DFT results

Ta3Sb in Pm-3n; r²SCAN; shear modulus: 92 GPa; E: 238 GPa
La3Bi2Se in P-3m1; r²SCAN+rVV10; shear modulus: 33 GPa; E: 84 GPa
V4AlSn in Cmmm; LDA; shear modulus: 99 GPa; E: 250 GPa
Pb9(ClO4)2F16 in R-3; r²SCAN+rVV10; shear modulus: 16 GPa; E: 43 GPa
ZrTiC in Imma; PBEsol; shear modulus: 78 GPa; E: 198 GPa
Na3V3O8 in C2/c; r²SCAN+U; shear modulus: 33 GPa; E: 85 GPa
Hf4BN3 in C2/m; r²SCAN; shear modulus: 179 GPa; E: 433 GPa
AgAuS2 in C2/m; r²SCAN; shear modulus: 12 GPa; E: 33 GPa